{"compound": "α-cristobalite SiO2(101) with 4.9 single Si-OH groups per nm²", "system": "reaction O-Mn(EtCp)* + H2 → O-MnH* + EtCpH (co-reactant's ligand exchange; following O-H* + Mn(EtCp)2 → O-Mn(EtCp)* + EtCpH; the grafted Mn is bonded to one O and one OH of the surface), surface cell area 1.63 nm²", "method": "transition-state theory on r2SCAN+rVV10", "remark": "this method missed its lab check on barriers; the products lie above the transition state", "log10 of the reaction rate per free site in s⁻¹ from the gas at 1 Torr and 100 °C": -9.3, "log10 of the reaction rate per free site in s⁻¹ from the gas at 1 Torr and 200 °C": -6.5, "log10 of the reaction rate per free site in s⁻¹ from the gas at 1 Torr and 300 °C": -4.7, "log10 of the reaction rate per free site in s⁻¹ from the gas at 1 Torr and 400 °C": -3.5}
{"compound": "amorphous In-Ga-Zn oxide (In:Ga:Zn = 2:1:3)", "system": "36 Zn atoms, defect-free, quenched sample 4", "method": "HSE06 on r2SCAN geometries", "remark": "such values missed their lab check; a learned potential made the glass", "avg. ⁶⁷Zn QCC magnitude (C_Q, all sites) [MHz]": 19.5, "mean zinc-67 quadrupolar coupling magnitude C_Q for the 28 atoms with 4 oxygen nearest neighbours [MHz]": 19.8, "mean zinc-67 quadrupolar coupling magnitude C_Q for the 8 atoms with 5 oxygen nearest neighbours [MHz]": 18.4}
{"compound": "otherwise H-covered Ge(001)-2×1", "system": "reaction Ge2H6(g) → GeH3* + GeH3* (dissociative adsorption; GeH3 goes to the Ge atom and GeH3 to the P atom) at the two atoms of one dimer (bare Ge and bare P), 2.56 nm² cell", "method": "HSE06-D3(BJ)//r2SCAN+rVV10 with a ωB97M-V cluster correction", "remark": "not checked against measurements", "binding energy before reaction (negative if bound) [eV]": -0.47}
{"compound": "Re_1 on Pd(111)", "method": "RPBE", "remark": "the same calculation in r2SCAN+rVV10 missed its lab check on barriers; functionals disagree on its spin; the slab's magnetism may be an artefact", "lowest-barrier direction's hop activation energy [eV]": 0.062, "exchange diffusion barrier with a surface atom [eV]": 0.478}
{"compound": "diamond cubic elemental silicon", "space_group": "Fd-3m, #227", "system": "substitutional Se complexed with substitutional Ga, charge 0, spin 1/2, about C3v symmetry, nucleus: Si with 3 Si at 2.34 Å and 1 Se at 2.49 Å, with the most spin, mean of 3 alike", "method": "r2SCAN on HSE06 geometries", "remark": "probably depends on the cell's size; the isotropic part lacks core polarization", "isotropic HFCC of ²⁹Si [MHz]": -33.5, "²⁹Si anisotropic hyperfine parameter b (with A∥ = a + 2b) [MHz]": -12.0}
{"compound": "zinc-blende CdTe", "space_group": "F-43m", "system": "Rh on Cd's site", "method": "HSE06 hybrid DFT", "emission bandwidth at room temperature for hole capture by a center of charge -1 [eV]": 0.27}
{"compound": "reaction of the OH⁻ anion with AlCl2(H2O)–OAl(OH)2(H2O) (model compound for Al2O3) that cleaves the Al–O linkage in water", "system": "extra explicit H2O: 3, etchant: 1 mol/L, reaction type: hydrolysis", "method": "ωB97M-V/SMD//B3LYP-D4", "remark": "this method missed its lab check; includes the metal's uptake of water; the metal may hold too few waters; forms with a further bridge, which can be much lower, were left out", "electronic complexation energy (reactant complex minus separated reactants) [kJ/mol]": -166.8, "electronic energy change from isolated reactants to the transition state for aluminum–oxygen bond cleavage [kJ/mol]": -128.2, "electronic energy ΔE of the product complex referenced to the free reactants [kJ/mol]": -156.4}
{"compound": "cleavage of CH3F* into CH3* + F* on a D0₂₃ ZrAl3(110) slab terminated by Al", "method": "rev-vdW-DF2", "remark": "not checked against measurements", "ΔEr (each adsorbed species calculated separately) [eV]": -2.44}
{"compound": "fourth intermediate in the aqueous cleavage of the Si-N bond of Si(NH2)3-NHBH2 (a cluster model of SiBN) by water (helped by H3PO4)", "system": "3 further explicit waters, etchant at 1 mol/L, associative path; at this point: adduct", "method": "ωB97M-V/SMD//B3LYP-D4", "Wiberg index of the scissile Si–N bond to the leaving group": 0.60, "IAO net charge q(Si) of the central atom [e]": 1.73, "IAO charge on the leaving N [e]": -0.91}
{"compound": "a-Al2O3 on a-InGaZnO4", "system": "O atom (bonded to 3 In at 2.06 to 2.19 Å and 1 Zn at 2.13 Å; 3.3 Å from the defect's centre; 5.1 Å into the amorphous InGaZnO4 from the interface) at an O vacancy with added N (charge -1; 2.5 Å into the amorphous InGaZnO4 from the interface) in a stack", "method": "HSE06 hybrid DFT", "remark": "one small model of the interface; includes a wider rearrangement of the stack", "q_O (IAO, ground state) [e]": -0.93}
{"compound": "Fe at the coincidence interface of Ru(0001) with β-Si3N4(0001)", "system": "A = 1.58 nm² per solute, coincidence lattice of 25:3 surface meshes, azimuthal rotation 30°, Si3N4 strained by 2.6% and 2.6%", "method": "r2SCAN meta-GGA", "remark": "not checked against measurements; an idealized interface, with no sites tried inside the Si3N4", "segregation energy at the most stable site, relative to a substitutional site in bulk Ru (negative = favorable segregation) [eV]": -0.63}
{"compound": "antiferrodistortive strontium titanium trioxide", "system": "Ag incorporated on the Ti sublattice, spin magnetic moments of 0 and 1 μB in charge states +1 and 0, respectively", "method": "HISS", "remark": "the same atoms are lower as another defect; one charge is never the lowest (negative U); depends on the cell's size; may include a distortion of the host itself; such values missed their lab check", "Eem for electron capture at q = +1 (vertical, if radiative) [eV]": 1.57, "vertical absorption energy for exciting an electron from the defect at charge 0 to the conduction band [eV]": 3.99, "Eem^vert (h⁺ capture, initial q = 0) [eV]": 0.07, "vertical absorption energy for exciting a valence band electron to the defect at charge +1 [eV]": 2.48}
{"compound": "[Al(C2H4NO2)(H2O)4]²⁺(aq)", "system": "octahedral, singlet, ligand bound by 1 amine N and 1 carboxyl O; ligand, in any protonation state: glycinate", "method": "ωB97M-V/SMD//B3LYP-D4 with no outer waters", "Wiberg bond index (WBI) for Al–O(carboxyl)": 0.45, "Wiberg bond order of the Al–N(amine) bond": 0.37, "minimum Al–water Wiberg bond order": 0.36, "maximum aluminum–water bond order (Wiberg)": 0.37}
{"compound": "amorphous InZnO_x (In/Zn = 1/5)", "system": "Zn atom (bonded to 4 O; 3.86 Å from the defect) at an O vacancy with one H 4.0 Å away (charge -1; as H on metal; the missing O was bonded to 4 Zn; the metals nearest to the vacant site are In at 1.9 Å, Zn at 2.0 Å, Zn at 2.0 Å, Zn at 2.0 Å and In at 3.2 Å)", "method": "LAK on r2SCAN geometries", "remark": "such values missed their lab check; a learned potential made the glass; it may ionize in a larger cell; metals trap two of the electrons, and in HSE06 such forms are almost never as stable as charge +1", "nuclear quadrupole coupling constant C_Q of ⁶⁷Zn [MHz]": -8.2}
{"compound": "initially bare ZrN(100), after replacing 9.5 N per nm² by 2 O each", "system": "reaction N(surface) + O2(g) → 2 O(surface) + 1/2 N2(g), 0.84 nm² cell", "method": "rev-vdW-DF2//r2SCAN+rVV10", "remark": "not checked against measurements; a rebuilt layer, which a real surface needn't reach; the slab may be too thin", "average ΔE of reaction over the coverage range from zero to the present coverage [eV]": -6.74}
{"compound": "clean (-111) face of HfO2 in the monoclinic phase", "system": "surface Hf atom (bonded to 6 O, and to I of the adsorbate; 1.4 Å below the adsorbate-free surface's top heavy atom; one of 4 alike) beside intact adsorbed HfI4, surface coverage 0.76 nm⁻²", "method": "r2SCAN ΔSCF on r2SCAN+rVV10 geometries", "remark": "its lab check passed, but had no case like this; its calibration, in a metal, may not carry over; less sure for a transition metal in a compound", "Hf 4f7/2 core-level binding energy (CLBE, from the surface's pre-adsorption vacuum level, aligned to one measured peak) [eV]": 21.41}
{"compound": "Fe_1 on Ir(100)", "method": "r2SCAN+rVV10", "shortest distance to an Ir atom at the most stable adsorption site [Å]": 2.48, "adatom height at the lowest-energy site, relative to the outermost atom of the clean surface [Å]": 1.59, "Bader charge in the ground-state adsorption site [e]": 0.70, "adatom spin moment magnitude (Hirshfeld) at the preferred adsorption site [μB]": 3.52}
{"compound": "amorphous In-Zn oxide (In:Zn = 1:1)", "system": "O atom (bonded to 3 In and 1 Zn; 3.13 Å from the defect) at an O vacancy with one H 4.1 Å away (charge -1; as H on metal; the missing O was bonded to 2 In and 2 Zn; the metals nearest to the vacant site are Zn at 1.6 Å, In at 1.8 Å, In at 2.5 Å, In at 3.1 Å and Zn at 3.3 Å)", "method": "r2SCAN meta-GGA", "remark": "not checked against measurements; a learned potential made the glass; metals trap two of the electrons, and in HSE06 such forms are almost never as stable as charge +1; without the cell's charged background, about 0.2 eV higher per unit of positive charge; with the core hole its sign may differ", "initial-state O 1s core-level binding energy shift relative to the O average in the defect-free film [eV]": 0.01, "initial-state ΔBE(O 1s) vs. the same atom without the defect [eV]": 0.04}
{"compound": "missing O atom near the interface of noncrystalline SiO2 with the β-Ga2O3(-201) surface", "system": "site 3.7 Å inside β-Ga2O3, measured from interface 1, coordinated by 3 Ga", "method": "HSE06 hybrid DFT", "remark": "one site in one model; a metastable level; not converged with the cell's size; this method missed its lab check", "(+1/0) CTL referenced to the VBM of β-Ga2O3 [eV]": 2.27, "transition level below conduction band of β-Ga2O3 (+1/0) [eV]": 1.92, "+1/0 CTL referenced to the VBM of amorphous SiO2 [eV]": 3.11, "E_CBM(a-SiO2) − ε(+1/0) [eV]": 4.36}
{"compound": "rutile titanium(IV) oxide", "system": "vacancy on the O sublattice complexed with Ga incorporated on the Ti sublattice, charge +2, spin 1/2, about C1 symmetry, nucleus: Ga with 5 O at 1.84 to 2.02 Å, part of the defect, 2.02 Å from the atom with the most spin", "method": "HSE06 hybrid DFT", "⁶⁹Ga quadrupolar coupling constant CQ [MHz]": 27.7, "asymmetry parameter of the electric-field-gradient (EFG) tensor": 0.65, "site spin magnetisation (Voronoi-cell integration) [electrons]": -0.009, "integrated s spin density inside the atomic PAW sphere [electrons]": -0.004, "l = 1 component of the spin population in the atom's PAW sphere [electrons]": -0.007, "integrated d spin density inside the atomic PAW sphere [electrons]": -0.001}
{"compound": "a single Pt adatom on Ta(110) under 1.5% of biaxial tension", "method": "transition-state theory on r2SCAN+rVV10", "remark": "not checked against measurements", "hopping rate per path in the easiest direction at 25 °C [s⁻¹]": 2.7, "hopping rate per path in the easiest direction at 100 °C [s⁻¹]": 570, "hopping rate per path in the easiest direction at 250 °C [s⁻¹]": 260000, "hopping rate per path in the easiest direction at 400 °C [s⁻¹]": 7.6e+06}
{"compound": "gas-phase dissociative ionization e⁻ + SiCl(NMe2) → SiCl + NMe2⁺ (rearranged) + 2 e⁻", "method": "r2SCAN-D4//ωB97X-D3(BJ)", "remark": "not checked against measurements", "0 K thermochemical limit for the reaction [eV]": 9.80}
{"compound": "Ru(0001) with 1 ML of H in fcc sites", "system": "intact adsorbed SO2, surface coverage 0.99 nm⁻²", "method": "r2SCAN on r2SCAN+rVV10 geometries", "remark": "a bond of the surface opens", "post-adsorption work function φ [eV]": 5.68}
{"compound": "Si vacancy with added 3 H near the interface of pseudomorphic Si0.75Ge0.25 on Si(001)", "system": "3.4 angstroms inside the silicon from interface 1", "method": "r2SCAN meta-GGA", "remark": "one site in one model; the same calculation in HSE06 missed its lab check", "ε(0/-1) − E_VBM, Si0.75Ge0.25 [eV]": 0.47}
{"compound": "tetragonal Ta2Si (ditantalum silicide)", "space_group": "I4/mcm, #140", "system": "free-standing (101) slab, 1.76 nm thick,, 27-atomic-layer slab, Ta-terminated on both sides, unrelaxed spacing of 0.34 Å to the subsurface Si layer, T = 300 K, transport along [1-1-1], projected onto atomic spheres", "method": "r2SCAN meta-GGA", "relative contribution of atomic layer 13 from the top (tantalum) to the ballistic conductance [%]": 5.4, "relative contribution of atomic layer 14 from the top (silicon) to the ballistic conductance [%]": 0.2, "relative contribution of atomic layer 15 from the top (tantalum) to the ballistic conductance [%]": 4.0, "relative contribution of atomic layer 16 from the top (tantalum) to the ballistic conductance [%]": 3.6, "relative contribution of atomic layer 17 from the top (silicon) to the ballistic conductance [%]": 0.2, "relative contribution of atomic layer 18 from the top (tantalum) to the ballistic conductance [%]": 5.3}
{"compound": "amorphous InZnO_x (In/Zn = 2/1)", "system": "In atom (bonded to 5 O; 3.22 Å from the defect) at interstitial H (charge +1; as a hydroxyl; nearest metals Zn at 2.3 Å, In at 2.6 Å, In at 2.7 Å, In at 2.7 Å and In at 2.8 Å)", "method": "HSE06 on r2SCAN geometries", "remark": "such values missed their lab check, which had only other elements; a learned potential made the glass; the structure isn't a minimum in HSE06", "¹¹⁵In quadrupolar coupling constant C_Q [MHz]": -150}
{"compound": "θ-Al2O3", "space_group": "C2/m", "system": "Si on Al's site next to a vacancy of O, charge -1, at a 3-fold site of O, C1 symmetry, atom: the defect's Si, with 3 O and 1 Al as neighbours", "method": "r2SCAN meta-GGA", "on-site force constant along the stiffest axis (all other atoms fixed) [eV/Å²]": 26.7, "on-site force constant along the intermediate principal axis (all other atoms fixed) [eV/Å²]": 25.1, "self-force constant along the softest principal axis with the rest of the lattice frozen [eV/Å²]": 16.7}
{"compound": "amorphous In-Ga-Zn-O (In:Ga:Zn = 3:2:1)", "system": "Zn atom (bonded to 4 O at 1.89 to 2.14 Å), defect-free quenched configuration #3", "method": "r2SCAN meta-GGA", "remark": "such values missed their lab check; a learned potential made the glass", "nuclear quadrupole coupling constant C_Q of ⁶⁷Zn [MHz]": 27.1, "EFG tensor asymmetry": 0.88}
{"compound": "zinc blende Si0.5Ge0.5", "system": "interstitial H atom complexed with Sn incorporated on the Ge sublattice, an ordered alloy, charge 0, spin 1/2, about C3v symmetry, nucleus: Si with 4 Ge at 2.40 to 2.41 Å and 1 H at 2.53 Å, 5.93 Å from the atom with the most spin, mean of 3 alike", "method": "r2SCAN on HSE06 geometries", "remark": "this charge is never the stable one; sensitive to the k-mesh; the isotropic part lacks core polarization", "isotropic HFCC of ²⁹Si [MHz]": -5.44, "²⁹Si anisotropic hyperfine parameter b (with A∥ = a + 2b) [MHz]": -3.55}
{"compound": "B4 GaN with 4.17% As occupancy of the anion site", "system": "mechanically free, Ga48N46As2 cell, homogeneous polarity inversion along the layered hexagonal pathway", "method": "DFT-LDA", "remark": "not checked against measurements", "ΔEsw (switching barrier) [meV per formula unit]": 510.6, "reaction energy of polarization switching, E_final − E_initial, without dopant rearrangement [meV per formula unit]": 0.0, "½ΔP on switching, c-axis component [μC/cm2]": 133.1}
{"compound": "hydrogen-terminated germanium (111) with one Ge-H bond per top-layer atom", "system": "etch step (*Ge)Ge(OH)3 + HF(g) → *GeH + GeF(OH)3(g) (HF breaking the last Ge-Ge back bond; once the site has reacted with 2 H2O), 1.25 nm² supercell", "method": "HSE06-D3(BJ)//r2SCAN+rVV10", "remark": "not checked against measurements", "binding energy of the reactant to the surface (negative if bound) [eV]": -0.51}
{"compound": "reaction SiH4* → SiH3* + H* on Si-terminated tetragonal MoSi2(112) precovered with 9.7 CO per nm²", "system": "1.24 nm² surface supercell", "method": "rev-vdW-DF2", "remark": "this method missed its lab check on clean surfaces' barriers; the layer has a lower arrangement that the search missed; the surface itself rearranges; may include a further rebuilding of the surface; it binds differently on the clean surface; the top lies below the separated reactants or products", "difference in gas-referenced transition-state energy between the covered and clean surfaces (covered − clean) [eV]": 0.42}